DFT results

defect-free freestanding graphene with one N atom on it | transition-state theory on rev-vdW-DF2 on r²SCAN+rVV10 geometries (remark: not checked against measurements; bonds of the sheet break open; the atom probably desorbs more easily than it passes; rough, by a factor of ten or more; no tunnelling) | common logarithm of the rate per second of passage over the barrier through the sheet, from where it lands, at 25 °C -56.5 | common logarithm of the rate per second of passage over the barrier through the sheet, from where it lands, at 400 °C -17.6
gas-phase reaction SiF3(NMe2) → SiF3 + NMe2 | r²SCAN-D4//PBE0-D3(BJ) (remark: not checked against measurements) | bond dissociation enthalpy, ΔH_298 406.6 kJ/mol
amorphous SiO₂ with 4.1 OH/nm², reaction O-H* + Ru(EtCp)2 → O-Ru(EtCp)* + EtCpH (Ru(EtCp)2 = bis(ethylcyclopentadienyl)ruthenium) at a full inhibitor layer of tris(dimethylamino)(methyl)silane (bound by SiMe(NMe2)3 + H* → SiC5H15N2* + C2H7N; 1.4 per nm²), less one molecule per cell,, surface cell area 1.45 nm², p = 10 Pa | transition-state theory on rev-vdW-DF2//r²SCAN+rVV10 (remark: not checked against measurements; one patch of a glass that a learned potential made; the slab has a lower form; with estimated vibrations) | k_B T² d ln k/dT for the reaction from the adsorbed state at 250 °C 1.98 eV | log k (base 10, k in s⁻¹) for the surface reaction from the adsorbed state at 250 °C -6.3 | log10 k_r (reverse reaction, k_r in s⁻¹) at 250 °C 1.3 | E_a,des of the gaseous product at 250 °C (Arrhenius) 1.92 eV | log10 of the rate coefficient for desorption of the gaseous product in s⁻¹ at 250 °C -2.4 | log10 of the one-way (forward) rate per site in s⁻¹ at 250 °C, with no reverse reaction -11.3
decomposition of adsorbed Rh(CO)₄ to adsorbed Rh(CO)₃ and adsorbed CO on Rh(111) with 4.0 preadsorbed O atoms per nm², A = 1.01 nm² | RPBE//rev-vdW-DF2 (remark: a ligand is bound by another atom than usual; the layer rearranges into a higher form than its reference, and a lower one may exist; the search may have missed a lower arrangement of the layer) | reaction barrier measured from the adsorbed reactant 0.08 eV